Formula & Space group & System & Functional & Remark & Result \\
\hline
PdCo3 & Imm2, #44 & - & r2SCAN & - & density of states within about 0.2 eV of the Fermi level 0.806 states/eV per atom; mean Fermi velocity 3.620 10⁵ m/s; spin polarisation near the Fermi level -69.08 %; largest spin moment on one atom 1.923 μB \\
Bi2Cu3 & P-3m1, #164 & 2D form, 3L & PBE+D3(BJ) & doubtful & density of states within about 0.2 eV of the Fermi level 0.414 states/eV per atom \\